Simulation summary

formula, system, theory, vertical position of F above the clean surface's outermost atoms [Å], nearest-neighbor F–Al distance [Å], distance d_F–F to the nearest neighbouring F of the overlayer [Å], q_Bader(F) [e]
transition-state structure for F diffusing into Al3Ti(110) (Al termination), "the most weakly bound atom of an adsorbed layer of 5.7 F atoms/nm² (4 per cell), with the others left on the surface, between its most stable site up to 2.15 Å deep and that 2.15 to 5 Å deep", rev-vdW-DF2, -2.53, 1.81, 4.05, -1.06